Formula & Symmetry & Case & Theory & Remark & Result \\
\hline
monoclinic Cu$_{2}$Ba$_{4}$O$_{3}$Se$_{3}$ & Cm, no. 8 & - & GGA-PBE & - & volumetric mass density 5.464 g/cc; average nearest-neighbour interatomic distance 2.352 Å; a-axis length 16.73 Å; cell parameter along the b axis 4.021 Å; lattice constant c 9.197 Å; angle between the a and c axes of the conventional cell 109.2 deg \\
rhombohedral Zn$_{2}$Ag$_{3}$ & R$\bar{3}$m, no. 166 & - & r2SCAN meta-GGA & doubtful: it includes the strain energy of another functional's geometry & formation energy from the elements 0.01 eV per atom \\
MoS$_{2}$ & - & 2D sheet, +1% uniaxial strain along the shortest lattice vector & DFT-LDA & - & valence band maximum below the vacuum level 6.01 eV \\
trigonal Hg$_{6}$S$_{5}$Se & P3m1, no. 156 & - & PBE+D3(BJ) & - & computed E$_{gap}$ 0.00 eV \\
tetragonal VBiCuO$_{4}$ & P4$_{3}$22, no. 95 & - & PBE+U & - & maximum local spin moment 1.030 Bohr magnetons \\
GeSi3 & R3m & at 1.5 GPa & SCAN & - & minimum optical phonon frequency ω$_{min}$ at the Γ point (imaginary modes negative) 85.15 cm-1 \\
trigonal ReSnSe$_{4}$ & P$\bar{3}$m1, no. 164 & at p = 0.5 GPa & rev-vdW-DF2 & - & V/N 22.9 A^3/atom \\
rhombohedral Al$_{4}$AsSb$_{3}$ & R3m, no. 160 & - & SevenNet-0 (machine-learned potential) & - & single-crystal elastic constant C44 17.62 GPa \\
trigonal AlGaN$_{2}$ & P3m1, no. 156 & P3m1 ordering, 12% unlike pairs & PET-OMAD-S (machine-learned potential) & - & total energy minus that of the P3m1 configuration in which 25% of pairs are unlike -0.399 meV/atom \\
TaVSe5 & I4mm & at 4.5 GPa & PW91 & - & net magnetization 0.01 μB/atom \\
LaCrGe3 & P63/mmc & -1% biaxial strain in the (0001) plane & CHGNet 0.3.0 (machine-learned potential) & - & E$_{strained}$ − E$_{unstrained}$ 1.654 meV/atom; mean in-plane stress σ$_{∥}$ (positive = tensile) -0.876 GPa \\
monoclinic Cr$_{2}$LiNaO$_{4}$ & P2, no. 3 & - & r2SCAN meta-GGA & - & maximum local spin moment 2.860 Bohr magnetons \\